First-principles data

r²SCAN run on Cd5Mg2S5Se2 (space group Cm) finished: lattice constant a = 13.80 Å, lattice constant b = 4.169 Å, lattice constant c = 12.46 Å, β of the conventional cell = 95.40 °
HSE run on Al2As3Ga2Sb (space group Cmm2), substitutional Si on the As site (SiAs) (site 1 of 2), site fraction 1/12 (remark: doubtful: it includes the strain energy of another functional's geometry) finished: substitution energy = 2.10 eV
HSE run on LaPd4P2 (space group P42/mnm), neutral N interstitial, 28-atom cell, from the pure elements (remark: doubtful: it includes the strain energy of another functional's geometry) finished: formation energy = 0.49 eV
r²SCAN+rVV10 run on Ni4P2Yb (space group P42/mnm), (001) face, film thickness 8.8 Å finished: density of states within about 0.2 eV of the Fermi level = 1.096 states/eV per atom
r²SCAN run on nickel (Ni), (111) face, film thickness 6.0 Å (remark: doubtful: it includes the strain energy of another functional's geometry) finished: surface energy = 2.08 J/m²; vs measured: Ni (Fm-3m): mean surface energy = 2.28 J/m² (crystal-vapor)
r²SCAN run on Sr2Ga3 (space group Cmcm), neutral Sr vacancy (7-fold site), 50-atom cell, Sr-rich finished: formation energy = 2.46 eV
MS0 run on BaGa (space group R-3m), neutral O interstitial (O_{i}), 28 atoms/cell (remark: doubtful: the moment doesn't fit the electron count, so bands are partly filled on this k-mesh) finished: computed gap between filled and empty levels = 0.000 eV
r²SCAN run on BaPdZn2 (space group Cmcm), (001) surface, 15.1 Å film finished: density of states within about 0.2 eV of the Fermi level = 0.494 states/eV per atom
SevenNet-l3i5 (machine-learned potential) run on PtRh4Ru5 (space group Pm), neutral vacant Ru site (VRu) (site 4 of 5), relative to the pure elements, supercell of 40 atoms finished: formation energy = 1.13 eV
PBEsol+DMFT run on Co3GaGe2 (space group P6/mmm) finished: largest lasting moment of a d shell in the paramagnet = 0.284 μB, largest instantaneous moment of a d shell = 1.392 μB
HSE run on BaCaPb (space group P4/nmm), (101) surface, 13.3 Å film (remark: doubtful: the gap is so narrow that the bands may be crossed or inverted) finished: computed band gap = 0.05 eV
GGA-PBEsol run on As2Cs3Na2Rb (space group P3m1), (11-20) face, film thickness 5.4 Å (remark: doubtful: the gap is so narrow that the bands may be crossed or inverted) finished: computed band gap = 0.12 eV
PET-OMat-S (machine-learned potential) run on Nb2CoSi2 (space group Immm) finished: shear modulus (Hill average) = 128.6 GPa, Young's modulus (Hill average) = 318.1 GPa, Poisson's ratio (Hill average) = 0.236, longitudinal speed of sound in a polycrystal = 7.308 km/s, transverse speed of sound in a polycrystal = 4.293 km/s, elastic Debye temperature = 583.4 K
BEEF-vdW run on Al3Co2Ni (space group P3m1), neutral vacant Ni site (VNi), relative to the pure elements, supercell of 54 atoms (remark: doubtful: it includes the strain energy of another functional's geometry) finished: formation energy = 1.53 eV
HSEsol run on Ge2Si3 (space group C2/c) finished: computed smallest direct gap = 1.791 eV
LDA run on AsPVW (space group Pmn21), (010) face, film thickness 11.4 Å (remark: doubtful: it includes the strain energy of another functional's geometry) finished: surface energy = 2.44 J/m²